Computed values

At the rigid-ion Morse (force field) level, TiSiO$_4$ in No. 82 shows a compression modulus of 109 GPa.
At the PET-MAD-S 1.6 (machine-learned potential) level, Hf$_4$Si$_2$CN in No. 164 shows a compression modulus of 144 GPa.
According to DFT (r2SCAN), Mg$_2$AsN$_3$ in No. 36 has a compression modulus of 144 GPa.
According to hybrid DFT (HSE06), ZnYSi in No. 109 has a compression modulus of 90 GPa.